DFT results

We ran PET-OMat-S (machine-learned potential) on Ir3Ga2B (space group Pmm2) (remark: without LO-TO splitting) and found that its highest optical phonon frequency at Γ is 604 cm-1.
We ran DFT (PBEsol) on IrPt4 (space group I4/m) (remark: without LO-TO splitting) and found that its highest optical phonon frequency at Γ is 180 cm-1.
When Li2TiF6 (space group P-31m) is calculated with DFT (PBEsol) (remark: without LO-TO splitting), the highest optical phonon frequency at Γ is 591 cm-1.
We ran PET-OMat-S (machine-learned potential) on anti-NiAs-type niobium nitride (+1% biaxial strain in the (11-20) plane, other dimensions held) (remark: without LO-TO splitting) and found that its highest optical phonon frequency at Γ is 622 cm-1.